the reaction (Cp)* → cyclo[CCHCHCHCH]* + H* on W(110)
functional: optB88-vdW//rev-vdW-DF2
remark: not checked against measurements
energy change of the surface reaction, each species adsorbed on its own: -0.25 eV

half-monolayer (2×1) phase of O in triply coordinated sites on Mo(110), C atom (bonded to 3 H and C) of intact adsorbed EtSH, surface coverage 0.89 nm⁻²
functional: r2SCAN ΔSCF on r2SCAN+rVV10 geometries
remark: not checked against measurements; at best metastable, as a reacted form is lower
initial-state part of the C 1s shift (relative to C bonded to 3 H and C in gaseous EtSH, after adding the adsorbate-free surface's work function): 1.33 eV

the aqueous reaction HCl + Ti(OH)2(OOH)(NHTi(OH)3) → TiCl(OH)2(OOH) + Ti(OH)3(NH2), undissociated molecules at 1 mol/L in pure water, no explicit solvent
functional: ωB97M-V/C-PCM//B3LYP-D4
remark: checked against only a few measurements
change in Gibbs energy on reaction at 25 °C: -76.9 kJ/mol

the gas-phase protolysis AlF3 + HI → AlF2I + HF
functional: PBE0-D3(BJ)//ωB97X-D3(BJ)
remark: the same calculation in ωB97M-V missed its lab check on activation energies; the saddle lies below the separated products
enthalpic barrier at 298 K from infinitely separated reactants along the singlet reaction path: -19.5 kJ/mol

a free-standing (011) film of 8 cation layers cut from polar orthorhombic (Pca21) HfO2, polar axis c, at -1.5% biaxial strain, bare, faces named by its polarization as cut
functional: r2SCAN+rVV10
remark: not checked against measurements; the film left that phase as it relaxed, and what it became depends on the search
average cation Bader charge in cation layer 7 (counted from the positive polar surface): 2.63 e
average cation Bader charge in cation layer 8 (counted from the positive polar surface): 2.60 e

gas-phase dissociation SnCl3(dmae)⁺ (rearranged) → SnCl2(dmae) + Cl⁺, dmae: 2-dimethylaminoethoxo
functional: ωB97M-V//ωB97X-D3(BJ)
remark: not checked against measurements
energy change on dissociation at 0 K: 8.34 eV

a free-standing (100) film of 8 cation layers cut from tetragonal (P42/nmc) Hf0.5Zr0.5O2, indexed on a 3.6 × 3.6 × 5.2 Å cell, Hf and Zr in alternate planes, with 2 H2O taken up on each face per 37 Å² cell
functional: r2SCAN+rVV10
remark: not checked against measurements
mean cation–O bond length for 3-coordinate O at the surface: 2.10 Å
average Bader charge of 3-fold coordinated surface O: -1.31 e
mean OH–cation bond distance for surface OH with 1 cation neighbour: 2.08 Å
mean QTAIM charge of surface OH with 1 nearest-neighbour cation: -0.70 e
average bond length d_avg between surface OH and its 2 coordinating cations: 2.23 Å
average Bader charge per surface OH group with 2 cation neighbors: -0.71 e

gaseous WCl5(OH)⁺, doublet, cation of: pentachloro(hydroxo)tungsten
functional: ωB97X-D3(BJ)
largest Cl–W–O bond angle: 167 °

dissociation CH₂O₂ ⇌ CHO₂⁻ + H⁺ in water, ligand, in any protonation state: formate
functional: DLPNO-CCSD(T)/CBS//B3LYP-D4 plus ωB97M-V/SMD solvation with no outer waters and a literature proton hydration energy
remark: the same calculation in ωB97M-V/SMD missed its lab check; the method's mean absolute error on like measurements is 3.2 log units
acid dissociation constant (pKa) at 25 °C: 7.1

fcc Rh(100) with a thin SiO₂ capping layer generated by melt-quench, layer atom density 39 per nm², sample mean (N = 2), simulation cell area 116 Å²
functional: DFT-r2SCAN
remark: a learned potential made the layer
avg. Rh-O bond length, deposit–substrate: 2.15 Å
avg. Rh-Si bond length, deposit–substrate: 2.55 Å

gaseous PF3, name: phosphorus trifluoride
functional: binary-encounter-Bethe (BEB) theory on Hartree-Fock orbitals with an ωB97M-V threshold
remark: not checked against measurements
total electron-impact ionization cross section at 200 eV: 4.75 Å²
total electron-impact ionization cross section at 500 eV: 3.14 Å²
total electron-impact ionization cross section at 1000 eV: 2.00 Å²

adsorbate-free Rh (111) facet, O atom (bonded to 3 Rh of the surface) of adsorbed atomic O, surface coverage 1.01 nm⁻²
functional: r2SCAN+rVV10
smallest r(O–Rh) to a substrate atom: 1.97 Å
d_max(O–Rh) to the surface: 1.98 Å
perpendicular height above the outermost heavy atom of the adsorbate-free substrate: 1.3 Å

gas-phase electron-impact dissociative ionization PO₂I + e⁻ → O⁺ + POI + 2e⁻
functional: ωB97M-V//ωB97X-D3(BJ)
remark: not checked against measurements
thermochemical threshold E_th(0 K): 18.75 eV

gas-phase dissociative ionization e⁻ + SeMe(CF3) → SeMe⁺ + CF3 + 2 e⁻
functional: B2GP-PLYP-D3(BJ)//ωB97X-D3(BJ)
remark: not checked against measurements
thermochemical threshold E_th(0 K): 11.47 eV

wurtzite gallium(III) nitride (P6₃mc), defect pair of aluminum at the gallium position and a gallium vacancy defect, charge -1, spin 1, about C1 symmetry, nucleus: Ga with 4 N at 1.92 to 1.96 Å, 1.92 Å from the atom with the most spin, the highest in isotropic coupling's size of 3 such
functional: PBEsol on HSE06 geometries
remark: the isotropic part lacks core polarization
isotropic hyperfine parameter a(⁶⁹Ga): -40.7 MHz
Ga-69 dipolar hyperfine constant A_dip (A∥ = A_iso + 2A_dip): 0.63 MHz

amorphous InGaZnO₄ film surface with an areal OH density of 6.9/nm², reaction O-H* + HfCl4 → O-HfCl3* + HCl at a full inhibitor layer of aniline (bound by aniline + OH* → C6H6N* + H2O; 4.3 per nm²), less one molecule per cell,, supercell area 1.16 nm², p_gas = 10 Pa
functional: transition-state theory on HSE06-D3(BJ)//r2SCAN+rVV10
remark: not checked against measurements; from a constrained structure, not a true saddle; one patch of a glass that a learned potential made; the slab has a lower form; with estimated vibrations
E_a(from adsorbed state, 250 °C) in the Arrhenius rate law: 1.08 eV
log10 of the first-order rate constant for reaction of the adsorbed species, in s⁻¹, at 250 °C: 2.7
log10 of the probability of reaction per gas-surface collision at 250 °C: -3.0